{"formula": "CaMg2N2", "sg": "No. 164", "xc": "DFT (r2SCAN)", "shear modulus [GPa]": 82, "Young's modulus [GPa]": 198}